Formula	Case	Method	Remark	Quadrupole coupling C_Q of ¹⁷O [MHz]	Field-gradient asymmetry η
a-In–Ga–Zn–O with cation ratio In:Ga:Zn = 3:1:2	O atom (bonded to 3 In and 1 Zn; 3.73 Å from the defect) at interstitial H (charge +1; as a hydroxyl; nearest metals Zn at 2.3 Å, Zn at 2.3 Å, In at 2.6 Å, In at 2.9 Å and In at 3.0 Å)	r²SCAN	such values missed their lab check; a learned potential made the glass	-2.70	0.72